First-principles data

compound; symmetry; theory; result
wurtzite GaP; P63mc; the relaxation of a second structure type (r2SCAN); "DFT bandgap shift ΔEg on going to the rocksalt phase -1.73 eV; relative volume change on going to the rocksalt phase -17.3 %"
(001)-oriented monoclinic Ti₇Al₂O₁₅ surface; C2/m, monoclinic; r2SCAN meta-GGA; work function 3.6 eV
tetragonal SnGa₂Te; I4̄2d, tetragonal; derived from the RPA on the volume (on r2SCAN's orbitals); density (RPA) 5.42 g cm⁻³
tetragonal La₃Ge; P4₂/n, tetragonal; DFT (PBEsol); bulk modulus B0 45 GPa